DFT results

Crystal, Symmetry, Case, Functional, Result
Na5In2Ga3O10, C2/m, -, r2SCAN+rVV10, net magnetization 0.00 μB/atom
Ca12Cr11TaO48, C222, "(301) surface, on: anion", r2SCAN+U, energy of adsorption Ead of H bound to an anion -2.92 eV
LuF3 (lutetium fluoride), P-3c1, (11-20) face, r2SCAN meta-GGA, surface energy σ 0.69 J/m2
CaLaPb6, Fm-3m, -, r2SCAN meta-GGA, D_calc 9.84 g/cm³; energy relative to competing phases 5 meV atom⁻¹; atomization energy per atom 3.34 eV atom⁻¹; density of states at the Fermi energy 0.63 per eV per atom
KTl3MnV2TeO12, P1, -, r2SCAN+rVV10, E_form -1.84 eV atom⁻¹
Zr2N, P42/mnm, -, r2SCAN meta-GGA, modulus of elasticity in shear 77 GPa; elastic modulus (E) 202 GPa
Ba3AcMnFeTi2O12, I41/amd, "ion: H, by: interstitial, directions: 3", "r2SCAN (on a learned potential's structures, which DFT didn't relax again where its forces were small, with any size correction from that potential's own relaxations)", 3D migration barrier of interstitial H 0.4 eV
TmAgSe2, Pnma, -, r2SCAN meta-GGA, E_form -1.42 eV atom⁻¹